Calculated properties

| Compound | Space group | Case | Theory | DFT-RPBE adsorption energy Ead of molecularly adsorbed CO2 [eV] |
|---|---|---|---|---|
| (0001)-oriented YNb3Se6 surface | No. 182 | - | RPBE | -1.09 |
| Ca2CoAlCr2O8 | P21/c | (011) surface | RPBE | -0.25 |
| (11-2)-oriented BaCaPd3PtTl2In2 surface | No. 6 | - | RPBE | -0.51 |
| (10-11)-oriented Ba2Pt3Ag8Cd6 surface | No. 166 | - | RPBE | -0.50 |